First-principles data

optB88-vdW//rev-vdW-DF2 gives NO adlayer on the Ir(211) surface (simulation cell of 1.09 nm² in the surface plane) an adsorption energy per adsorbate averaged over the adlayer, 12.8 per square nanometre, negative if bound of -1.94 eV, an adsorption energy per adsorbate averaged over the adlayer, 13.7 per square nanometre, negative if bound of -1.83 eV, an adsorption energy per adsorbate averaged over the adlayer, 14.6 per square nanometre, negative if bound of -1.72 eV and an adsorption energy per adsorbate averaged over the adlayer, 16.4 per square nanometre, negative if bound of -1.53 eV.
r2SCAN+rVV10//rev-vdW-DF2 predicts that a layer of PhEt(ads) on Ru(10-11) (1.59 nm² cell, PhEt: ethylbenzene) (remark: not checked against measurements) has an adsorption energy per adsorbate averaged over the adlayer, 0.6 per square nanometre, negative if bound of -3.29 eV, an adsorption energy per adsorbate averaged over the adlayer, 1.3 per square nanometre, negative if bound of -3.16 eV, an adsorption energy per adsorbate averaged over the adlayer, 1.9 per square nanometre, negative if bound of -3.02 eV and an adsorption energy per adsorbate averaged over the adlayer, 2.5 per square nanometre, negative if bound of -2.84 eV.
rev-vdW-DF2 predicts that CH2CHCHCH2 adlayer on the Rh(211) surface (simulation cell of 1.07 nm² in the surface plane) has an adsorption energy per adsorbate averaged over the adlayer, 0.9 per square nanometre, negative if bound of -2.88 eV, an adsorption energy per adsorbate averaged over the adlayer, 1.9 per square nanometre, negative if bound of -2.83 eV, an adsorption energy per adsorbate averaged over the adlayer, 2.8 per square nanometre, negative if bound of -2.47 eV and an adsorption energy per adsorbate averaged over the adlayer, 3.7 per square nanometre, negative if bound of -2.21 eV.
RPBE//rev-vdW-DF2 gives Si-terminated CoSi2(111) with an adlayer of NO (simulation cell of 1.12 nm² in the surface plane) (remark: not checked against measurements; the surface itself rearranges) an adsorption energy per adsorbate averaged over the adlayer, 9.9 per square nanometre, negative if bound of -1.12 eV, an adsorption energy per adsorbate averaged over the adlayer, 10.8 per square nanometre, negative if bound of -0.99 eV and an adsorption energy per adsorbate averaged over the adlayer, 11.7 per square nanometre, negative if bound of -0.89 eV.
optB88-vdW//rev-vdW-DF2 gives Al-terminated Al3Ta(110) with an adlayer of CH3 (simulation cell of 1.4 nm² in the surface plane) (remark: not checked against measurements; the surface itself rearranges; may be far too high, as forms that rebuild the surface were set aside) an adsorption energy per adsorbate averaged over the adlayer, 12.9 per square nanometre, negative if bound of -1.45 eV.
rev-vdW-DF2 predicts that the (110) facet of CoAl, Al/Co-terminated, with adsorbed AlCl (simulation cell of 0.91 nm² in the surface plane) (remark: not checked against measurements) has an adsorption energy per adsorbate averaged over the adlayer, 1.1 per square nanometre, negative if bound of -2.99 eV, an adsorption energy per adsorbate averaged over the adlayer, 6.6 per square nanometre, negative if bound of -3.11 eV, an adsorption energy per adsorbate averaged over the adlayer, 7.7 per square nanometre, negative if bound of -3.09 eV, an adsorption energy per adsorbate averaged over the adlayer, 8.8 per square nanometre, negative if bound of -2.99 eV and an adsorption energy per adsorbate averaged over the adlayer, 9.9 per square nanometre, negative if bound of -2.73 eV.
RPBE//rev-vdW-DF2 predicts that the CO* adlayer on hexagonal MoSi2(10-11) (Si termination) (simulation cell of 1.07 nm² in the surface plane) (remark: not checked against measurements; the surface itself rearranges) has an adsorption energy per adsorbate averaged over the adlayer, 11.2 per square nanometre, negative if bound of -0.16 eV.
rev-vdW-DF2 predicts that an adlayer of CH2CHCHCH2 on Mo(110) (1.12 nm² cell) has an adsorption energy per adsorbate averaged over the adlayer, 0.9 per square nanometre, negative if bound of -2.90 eV, an adsorption energy per adsorbate averaged over the adlayer, 1.8 per square nanometre, negative if bound of -2.86 eV, an adsorption energy per adsorbate averaged over the adlayer, 2.7 per square nanometre, negative if bound of -2.76 eV and an adsorption energy per adsorbate averaged over the adlayer, 3.6 per square nanometre, negative if bound of -2.56 eV.
RPBE//rev-vdW-DF2 predicts that an adlayer of NO on Si-terminated HfSi(210) (axes b < c < a) (1.07 nm² cell) (remark: not checked against measurements; the surface itself rearranges; at best metastable in rev-vdW-DF2) has an adsorption energy per adsorbate averaged over the adlayer, 9.4 per square nanometre, negative if bound of -1.52 eV and an adsorption energy per adsorbate averaged over the adlayer, 10.3 per square nanometre, negative if bound of -1.43 eV.
optB88-vdW//rev-vdW-DF2 predicts that AlCl adlayer on the Pt(111) surface (simulation cell of 1.29 nm² in the surface plane) (remark: not checked against measurements; the surface itself rearranges; lies above a mixture of thinner and denser layers in rev-vdW-DF2) has an adsorption energy per adsorbate averaged over the adlayer, 11.7 per square nanometre, negative if bound of -2.88 eV.
rev-vdW-DF2 predicts that C6H6 adlayer on the Ru/Si-terminated RuSi(110) surface (CsCl structure) (simulation cell of 1.7 nm² in the surface plane) (remark: not checked against measurements; at best metastable in rev-vdW-DF2; a forced packing, past saturation) has an adsorption energy per adsorbate averaged over the adlayer, 2.9 per square nanometre, negative if bound of 0.51 eV.
rev-vdW-DF2 predicts that Si-terminated MnP-type RhSi(011) with an adlayer of C2H4 (axes b < a < c) (simulation cell of 1.58 nm² in the surface plane) (remark: not checked against measurements) has an adsorption energy per adsorbate averaged over the adlayer, 0.6 per square nanometre, negative if bound of -1.03 eV, an adsorption energy per adsorbate averaged over the adlayer, 4.4 per square nanometre, negative if bound of -1.04 eV and an adsorption energy per adsorbate averaged over the adlayer, 5.1 per square nanometre, negative if bound of -1.06 eV.